Task: estimate the DD-RSH-CAM result for a Rh-for-Si substitution in zirconium silicate (ZrSiO$_{4}$) (I4$_{1}$/amd, tetragonal) (1-in-6 replacement).
Answer: calculated ε(lowest unoccupied) − ε(highest occupied) 4.539 eV, total spin magnetic moment of the cell 1 Bohr magnetons and highest spin moment of any atom 0.555 Bohr magnetons

Q: What does LDA give for a Si-for-N substitution (next to 3 In and 3 Sc) in YSc$_{2}$In$_{2}$N$_{5}$ (R3m, rhombohedral) (5% Si substitution)?
A: The calculated ε(lowest unoccupied) − ε(highest occupied) is 0.000 eV.

Task: estimate the GW (G0W0@r2SCAN) result for a neutral Zr-on-Sr antisite in Sr$_{2}$Ag$_{2}$ZrS$_{5}$ (C2/m, monoclinic) (cell size N$_{atoms}$ = 30).
Answer: calculated ε(lowest unoccupied) − ε(highest occupied) 0.914 eV

Task: estimate the PBEsol result for Cu$_{2}$HgSiSSe$_{3}$ (Cm, monoclinic).
Answer: calculated ε(lowest unoccupied) − ε(highest occupied) 0.116 eV

Q: What does CAM-B3LYP give for a neutral vacant Ga site (site 1 of 4) in ordered In$_{0.2}$Ga$_{0.8}$N (Cm, monoclinic) (cell size N$_{atoms}$ = 30)?
A: The calculated ε(lowest unoccupied) − ε(highest occupied) is 2.798 eV, the total spin magnetic moment of the cell is 3 Bohr magnetons and the highest spin moment of any atom is 0.671 Bohr magnetons.

Q: What does LDA+SOC give for an Al-for-In substitution in YCu$_{4}$In (F$\bar{4}$3m, cubic) (1-in-4 replacement)?
A: The calculated ε(lowest unoccupied) − ε(highest occupied) is 0.000 eV.

Q: What does CAM-B3LYP give for a Pb-for-Tl substitution (site 1 of 2) in ordered Cs$_{0.5}$Rb$_{0.5}$TlI$_{2}$ (P2/m, monoclinic) (1-in-8 replacement)?
A: The calculated ε(lowest unoccupied) − ε(highest occupied) is 3.817 eV, the total spin magnetic moment of the cell is 1 Bohr magnetons and the highest spin moment of any atom is 0.558 Bohr magnetons.

Task: estimate the PBEsol result for Mg2Zn6S2Te5I (Cm) (middle pair).
Answer: calculated ε(lowest unoccupied) − ε(highest occupied) 1.049 eV

Task: estimate the PBEsol result for a neutral In-on-Al antisite (next to 4 P) in In$_{5}$Al$_{2}$N$_{2}$P$_{5}$ (Imm2, orthorhombic) (cell size N$_{atoms}$ = 28).
Answer: calculated ε(lowest unoccupied) − ε(highest occupied) 0.000 eV

Task: estimate the rVV10 result for Bi2Sb2SeTe5 (C2/m).
Answer: calculated ε(lowest unoccupied) − ε(highest occupied) 0.020 eV

Task: estimate the PBEsol result for a N-for-O substitution (site 8 of 8) in ordered Ta$_{1.5}$Nb$_{0.5}$O$_{5}$ (Cm, monoclinic) (10% N substitution).
Answer: calculated ε(lowest unoccupied) − ε(highest occupied) 0.808 eV

Q: What does DD-RSH-CAM give for a neutral P vacancy (site 4 of 5) in In5GaP5As (Pmm2) (24-atom cell)?
A: The calculated ε(lowest unoccupied) − ε(highest occupied) is 0.000 eV.

Task: estimate the r²SCAN result for a Re-for-Cu substitution in stannite-type CZTSe (1-in-8 replacement) (remark: doubtful: the moment doesn't fit the electron count, so bands are partly filled on this k-mesh).
Answer: calculated ε(lowest unoccupied) − ε(highest occupied) 0.000 eV

Task: estimate the r²SCAN result for a neutral As-on-Al antisite (site 4 of 7) in Al$_{7}$P$_{6}$As (R3m, rhombohedral) (cell size N$_{atoms}$ = 56).
Answer: calculated ε(lowest unoccupied) − ε(highest occupied) 0.180 eV

Q: What does PBEsol give for a Sb-for-Cd substitution in chalcopyrite cadmium silicon arsenide (I$\bar{4}$2d, tetragonal) (1-in-8 replacement)?
A: The calculated ε(lowest unoccupied) − ε(highest occupied) is 0.000 eV.

Task: estimate the TM result for a Fe-for-Zn substitution in Ba$_{2}$ZnO$_{3}$ (C2/c, monoclinic) (1-in-4 replacement).
Answer: calculated ε(lowest unoccupied) − ε(highest occupied) 0.610 eV